Calculated properties

BaAlSi (space group P-6m2) was studied in PET-MAD-S 1.6 (machine-learned potential), where its enthalpy of formation equals -0.5 eV atom⁻¹.
Within SevenNet-l3i5 (machine-learned potential), Sc2Y3AlN6 (space group P2/m) is found to have an enthalpy of formation of -1.6 eV atom⁻¹.
Within DFT (r2SCAN), vacancy-ordered double perovskite Cs2SnCl6 (space group Fm-3m) is found to have an enthalpy of formation of -1.8 eV atom⁻¹.
AlScSi2O7 (space group C2) was studied in DFT (PBE), where its enthalpy of formation equals -3.0 eV atom⁻¹.
Within DFT (PBE), Pt5B4 (space group P6_3/mmc) (remark: doubtful: it includes the strain energy of another functional's geometry) is found to have an enthalpy of formation of 0.0 eV atom⁻¹.
BiTlSe2 (space group R-3m) was studied in PET-OMat-S (machine-learned potential), where its enthalpy of formation equals -0.4 eV atom⁻¹.
Within DFT (PBEsol), Sn2Ge5Si5 (space group Pm) is found to have an enthalpy of formation of 0.1 eV atom⁻¹.
Mn2CoNi (space group Pmmm) was studied in DFT (r2SCAN) (remark: doubtful: it includes the strain energy of another functional's geometry), where its enthalpy of formation equals 0.0 eV atom⁻¹.
Within DFT (PBE), GeC (space group R-3m) (remark: doubtful: it includes the strain energy of another functional's geometry) is found to have an enthalpy of formation of 0.5 eV atom⁻¹.
TiCoNiAl (space group P4mm) was studied in DFT (PBEsol) (remark: doubtful), where its enthalpy of formation equals -0.5 eV atom⁻¹.
Within r2SCAN+D3(BJ), wurtzite CdTe (relaxed from Cmc2_1) is found to have an enthalpy of formation of -0.5 eV atom⁻¹. In the lab, CdTe (F-43m) shows a formation enthalpy of -92.5 kJ/mol (single crystal, 298 K).
A 2D sheet of ordered ReSe1.5Te0.5 was studied in DFT (LDA) (remark: doubtful: it includes the strain energy of another functional's geometry), where its enthalpy of formation equals -0.1 eV atom⁻¹.
Y2ScTaO7 (space group Cmmm) was studied in MACE-MPA-0 (machine-learned potential), where its enthalpy of formation equals -3.4 eV atom⁻¹.
Within rev-vdW-DF2, InTaN2F2 (space group P-4m2) (remark: doubtful: it includes the strain energy of another functional's geometry) is found to have an enthalpy of formation of -1.4 eV atom⁻¹.
Within DFT (PBE), HoNiB4 (space group I4/mmm) is found to have an enthalpy of formation of -0.6 eV atom⁻¹.
TiMoN2 (space group P3m1) was studied in DFT (PBEsol), where its enthalpy of formation equals -0.9 eV atom⁻¹.
Within MACE-MPA-0 (machine-learned potential), Sc5Al2N7 (space group C2/m) is found to have an enthalpy of formation of -1.7 eV atom⁻¹.
Within DFT (PBE), IrCoCu2Al4 (space group Cmm2) is found to have an enthalpy of formation of -0.5 eV atom⁻¹.
In4Sb2STe8 (space group C2/m) was studied in DFT (r2SCAN) (remark: doubtful: it includes the strain energy of another functional's geometry), where its enthalpy of formation equals -0.3 eV atom⁻¹.
Within DFT (PBE), ordered In0.8Ga0.2N (space group R-3m) is found to have an enthalpy of formation of 0.3 eV atom⁻¹.
ScSn2TaO6 (space group Pmm2) was studied in DFT (LDA) (remark: doubtful: it includes the strain energy of another functional's geometry), where its enthalpy of formation equals -2.7 eV atom⁻¹.
NaWO2 (space group R-3m) was studied in DFT (r2SCAN), where its enthalpy of formation equals -1.7 eV atom⁻¹.
Within vdW-DF-C09, ZrTiPd2Si4 (space group Pm) (remark: doubtful: it includes the strain energy of another functional's geometry) is found to have an enthalpy of formation of -0.6 eV atom⁻¹.
Within WC, Ir15Al4 (space group P4/mmm) (remark: doubtful: it includes the strain energy of another functional's geometry) is found to have an enthalpy of formation of -0.1 eV atom⁻¹.